Task: estimate the r2SCAN+rVV10 result for GeN [P63/mmc].
Answer: computed band-gap energy 1.01 eV

Task: estimate the HSE06 result for K2HgSnS4 (potassium mercury tin sulfide) [I-42m].
Answer: computed band-gap energy 2.96 eV

Task: estimate the HSE06 result for GeSbTe2I [R-3m].
Answer: computed band-gap energy 0.85 eV

Task: estimate the HSE06 result for CaCdSi2N4 [I-4].
Answer: computed band-gap energy 3.46 eV

Task: estimate the HSE06 result for Ca5Sn2Te8 (calcium tin telluride) [Immm].
Answer: computed band-gap energy 0.00 eV

Q: What does r2SCAN give for Pt2NiGa intermetallic [Pmmn]?
A: The computed band-gap energy is 0.00 eV.

Q: What does GW (G₀W₀@r2SCAN) give for Ac2GaAlO6 (actinium gallium aluminum oxide) [Fm-3m] (start: r²SCAN)?
A: The computed band-gap energy is 6.10 eV.

Task: estimate the HSE06 result for Sr2MgN2 (strontium magnesium nitride) [I4/m].
Answer: computed band-gap energy 0.09 eV

Task: estimate the GW (G₀W₀@r2SCAN) result for HgInGaSe2S2 [C2] (start: r²SCAN).
Answer: computed band-gap energy 2.12 eV

Q: What does HSE06 give for La2InAsN2 [P63mc]?
A: The computed band-gap energy is 1.79 eV.

Q: What does r2SCAN give for LaSc4GeN3 [Cmcm]?
A: The computed band-gap energy is 0.00 eV.

Task: estimate the HSE06 result for BiTcO5 [P-1].
Answer: computed band-gap energy 2.58 eV

Task: estimate the r2SCANh result for SrIr2S4 (strontium iridium sulfide) [P21/m].
Answer: computed band-gap energy 2.01 eV

Task: estimate the HSE06 result for Zr3Pd3CdAs2 (zirconium palladium cadmium arsenide) [Imm2].
Answer: computed band-gap energy 0.26 eV

Q: What does r2SCAN+rVV10 give for Ni2Se3 [P-31c]?
A: The computed band-gap energy is 0.00 eV.

Task: estimate the HSE06 result for RbGaPo2 [C2/c].
Answer: computed band-gap energy 1.75 eV